Within WC, the (100) TiPtSi2 surface in No. 31 (4.0 Å thick layer) is found to have an electron work function of 4.67 eV.
Within r²SCAN+SOC, the (11-20) surface of HfTiN2 in R-3m (9.3 Å film) is found to have an electron work function of 2.90 eV.
Within GGA-PBEsol, the (101) ScV2Ga4 surface in No. 139 (16.0 Å thick layer) is found to have an electron work function of 4.69 eV.
The (10-10) surface of La2Cu6P3 in P-62m (12.4 Å film) was studied in r²SCAN+SOC, where its electron work function equals 2.68 eV.
Within GGA-PBEsol, the (11-20) surface of Sc4NiCu2Ga in R-3m (4.5 Å film) is found to have an electron work function of 3.52 eV.
Within HSE06, the (110) surface of Co5GaAl4 in P4/mmm (4.0 Å film) (remark: doubtful) is found to have an electron work function of 4.37 eV.
The (010) surface of YHfNi2Al4 in Amm2 (10.1 Å film) was studied in r²SCAN+rVV10, where its electron work function equals 4.27 eV.
Within HSE06, the (010) surface of Ag2In in Pnma (6.3 Å film) is found to have an electron work function of 3.93 eV.
Within r²SCAN+SOC, the (311) WRh3 surface in No. 221 (10.4 Å thick layer) is found to have an electron work function of 4.54 eV.
Within r²SCAN+rVV10, a sheet of TaFeTe2 in P3m1 (1 layer) is found to have an electron work function of 4.38 eV.
the (10-10) MgLaAu2Zn2 surface in No. 164 (7.8 Å thick layer) was studied in r²SCAN, where its electron work function equals 3.77 eV.
the (001) Nb2WMo8 surface in No. 12 (20.4 Å thick layer) was studied in rev-vdW-DF2, where its electron work function equals 3.47 eV.
Within BLYP, the (110) Hf5In3 surface in No. 123 (8.7 Å thick layer) is found to have an electron work function of 3.20 eV.
Within GGA-PBEsol, the (100) surface of Rh2Pt in I4/mmm (6.8 Å film) is found to have an electron work function of 4.89 eV.
The (010) surface of Sr5Ca2 in C2/m (8.7 Å film) was studied in r²SCAN, where its electron work function equals 2.58 eV.
the (11-20) Ba2Pd6GeAs surface in No. 166 (13.3 Å thick layer) was studied in HSE06, where its electron work function equals 3.73 eV.